Computed values

compound	space group	theory	remark	result
KAuSe (potassium gold selenide)	Pnma	r²SCAN	-	hole conductivity effective mass (directional harmonic mean) 1.870 m₀; highest zone-center phonon frequency of the computed cell 234.6 cm-1
KInSi2O6	C2/c	PBEsol+D3	doubtful	hole conductivity effective mass (directional harmonic mean) 3.016 m₀
BeCd3TeS3	R3m	r²SCAN+D4	doubtful	hole conductivity effective mass (directional harmonic mean) 0.494 m₀
Al<sub>2</sub>Sc<sub>3</sub>N<sub>5</sub> (aluminum scandium nitride)	C2/m	PBEsol	-	hole conductivity effective mass (directional harmonic mean) 0.424 m₀; isotropic shear modulus μ (Hill approximation) 162.2 GPa; Young's modulus (Voigt–Reuss–Hill average) 390.9 GPa; Poisson's ratio (Voigt–Reuss–Hill average) 0.205; polycrystalline longitudinal sound velocity 10.13 km s⁻¹
BeZnS<sub>2</sub> (beryllium zinc sulfide)	Pmc2<sub>1</sub>	PBEsol	-	hole conductivity effective mass (directional harmonic mean) 0.574 m₀; isotropic shear modulus μ (Hill approximation) 46.17 GPa; Young's modulus (Voigt–Reuss–Hill average) 117.7 GPa; total energy with respect to the I-42d structure 12.47 meV/atom; Poisson's ratio (Voigt–Reuss–Hill average) 0.275
Ga3AlAsSb2P	Pm	PBEsol	doubtful: the gap is so narrow that the bands may be inverted	hole conductivity effective mass (directional harmonic mean) 0.269 m₀
Ga2Se5	I4/m	rSCAN	doubtful	hole conductivity effective mass (directional harmonic mean) 0.651 m₀
Ga<sub>2</sub>Al<sub>5</sub>P<sub>4</sub>As<sub>3</sub>	R3m	LDA	-	hole conductivity effective mass (directional harmonic mean) 0.254 m₀
Bi4SOSe2Cl4	Cm	LDA	-	hole conductivity effective mass (directional harmonic mean) 0.881 m₀
scandium(III) selenide	R-3	LDA	-	hole conductivity effective mass (directional harmonic mean) 0.302 m₀
KZnSO4F	C2/c	PBEsol	doubtful	hole conductivity effective mass (directional harmonic mean) 3.254 m₀
calcium disulfide	I4/mcm	PBEsol	-	hole conductivity effective mass (directional harmonic mean) 0.431 m₀; isotropic shear modulus μ (Hill approximation) 38.58 GPa; Young's modulus (Voigt–Reuss–Hill average) 95.76 GPa; second-order elastic constant C<sub>11</sub> 106.4 GPa; second-order elastic constant C<sub>12</sub> 68.18 GPa
ZnCd3Te4	Pmm2	r²SCAN	-	hole conductivity effective mass (directional harmonic mean) 0.215 m₀
BaSrHf2O6	Imm2	PBEsol	doubtful: two programs disagree under PBEsol	hole conductivity effective mass (directional harmonic mean) 0.823 m₀
Ba2SrGa2AsP3	Cm	HSE06	doubtful	hole conductivity effective mass (directional harmonic mean) 0.329 m₀
Ag<sub>2</sub>ZnSiSe<sub>2</sub>S<sub>2</sub>	C2	MS-PBEl	-	hole conductivity effective mass (directional harmonic mean) 0.920 m₀; excess enthalpy over a mechanical mixture of I-4 Ag<sub>2</sub>ZnSiSe<sub>4</sub> and I-4 Ag<sub>2</sub>ZnSiS<sub>4</sub> 5.361 meV/atom